r²SCAN predicts that Ta2RhZn (P4/mmm) has a ρ of 14.09 g cm⁻³, an energy relative to the most stable decomposition products of 158 meV per atom, a cohesive energy of 5.94 eV per atom and a D(E_F) of 0.77 per eV per atom.
HSE06 gives Li2SiF6 (P321) a calculated E_g^dir of 11.03 eV.
r²SCAN gives Ni7Fe10O24 (C2/m) a shear modulus μ of 52 GPa and a Young's modulus (Y) of 144 GPa.
r²SCAN predicts that InGaO (Pbca, no. 61) has a ρ of 5.85 g cm⁻³, a cohesive energy of 3.83 eV per atom and a D(E_F) of 0.09 per eV per atom.